Sr2NpMoO6 [P21/c] by r2SCAN+U => average Bader volume of Sr 16.5 Å3, average Bader volume of Np 14.8 Å3, average Bader volume of Mo 12.2 Å3, average Bader volume of O 13.8 Å3
ZnGeO3 [Pnma] by r²SCAN => average Bader volume of Zn 8.6 Å3, average Bader volume of Ge 6.0 Å3, average Bader volume of O 10.6 Å3
Ti13Si3 [Pmm2] by r²SCAN => average Bader volume of Ti 14.3 Å3, average Bader volume of Si 23.5 Å3
Ca4Ti4GeSi3O20 [P1] by r²SCAN => average Bader volume of Ca 11.9 Å3, average Bader volume of Ti 6.7 Å3, average Bader volume of Ge 7.6 Å3, average Bader volume of Si 2.8 Å3, average Bader volume of O 14.1 Å3
Hg2SnS [P21/m] by r2SCAN+rVV10 => average Bader volume of Hg 26.4 Å3, average Bader volume of Sn 22.7 Å3, average Bader volume of S 26.5 Å3
La2YPd2AgIn3 [Amm2] by r²SCAN => average Bader volume of La 22.7 Å3, average Bader volume of Y 17.0 Å3, average Bader volume of Pd 26.6 Å3, average Bader volume of Ag 22.9 Å3, average Bader volume of In 25.6 Å3
Cu2PuS3 [P21/m] by r2SCAN+rVV10 => average Bader volume of Cu 13.0 Å3, average Bader volume of Pu 18.5 Å3, average Bader volume of S 23.5 Å3
Ga5Sn4 [I4/mmm] by r²SCAN => average Bader volume of Ga 19.9 Å3, average Bader volume of Sn 25.4 Å3
Ni8RuPt2 [P-1] by r²SCAN => average Bader volume of Ni 10.4 Å3, average Bader volume of Ru 14.0 Å3, average Bader volume of Pt 16.5 Å3
Cs4PaO2(CO3)3 [C2/c] by r²SCAN => average Bader volume of Cs 35.5 Å3, average Bader volume of Pa 15.2 Å3, average Bader volume of C 3.5 Å3, average Bader volume of O 16.9 Å3
ScMoFe4 [F-43m] by r²SCAN => average Bader volume of Sc 10.0 Å3, average Bader volume of Mo 18.3 Å3, average Bader volume of Fe 13.5 Å3
Na3Ag3CuF8 [C2/m] by r2SCAN+U => average Bader volume of Na 7.8 Å3, average Bader volume of Ag 19.4 Å3, average Bader volume of Cu 8.8 Å3, average Bader volume of F 14.4 Å3
TiZn7 [R-3m] by r²SCAN => average Bader volume of Ti 11.2 Å3, average Bader volume of Zn 15.0 Å3
RbAlThTe4 [P21/m] by r2SCAN+rVV10 => average Bader volume of Rb 30.1 Å3, average Bader volume of Al 7.5 Å3, average Bader volume of Th 24.6 Å3, average Bader volume of Te 48.0 Å3
Y4NS2 [R-3m] by r²SCAN => average Bader volume of Y 18.6 Å3, average Bader volume of N 17.7 Å3, average Bader volume of S 25.6 Å3
Sc4AuZn3 [P4/mmm] by r²SCAN => average Bader volume of Sc 11.9 Å3, average Bader volume of Au 30.7 Å3, average Bader volume of Zn 23.6 Å3
BaAu2As2 [C2/m] by r²SCAN => average Bader volume of Ba 25.2 Å3, average Bader volume of Au 23.5 Å3, average Bader volume of As 22.4 Å3
PaFe2B6 [Immm] by r²SCAN => average Bader volume of Pa 17.0 Å3, average Bader volume of Fe 8.7 Å3, average Bader volume of B 7.6 Å3
orthorhombic CaVO3 [Pnma] by r2SCAN+U => average Bader volume of Ca 11.1 Å3, average Bader volume of V 6.7 Å3, average Bader volume of O 12.0 Å3
CaMg14VO16 [Pmmm] by r2SCAN+U => average Bader volume of Ca 9.6 Å3, average Bader volume of Mg 4.6 Å3, average Bader volume of V 9.3 Å3, average Bader volume of O 14.2 Å3
Y6MnS8 [Fm-3m] by r²SCAN => average Bader volume of Y 15.0 Å3, average Bader volume of Mn 11.9 Å3, average Bader volume of S 28.6 Å3
MgNi2RuC [P4/mmm] by r²SCAN => average Bader volume of Mg 5.3 Å3, average Bader volume of Ni 13.0 Å3, average Bader volume of Ru 18.4 Å3, average Bader volume of C 8.0 Å3
YScPt2Ga2 [P-3m1] by r²SCAN => average Bader volume of Y 15.2 Å3, average Bader volume of Sc 10.4 Å3, average Bader volume of Pt 26.7 Å3, average Bader volume of Ga 16.0 Å3
ScZr3Pd4 [I4/mmm] by r²SCAN => average Bader volume of Sc 10.4 Å3, average Bader volume of Zr 15.0 Å3, average Bader volume of Pd 23.0 Å3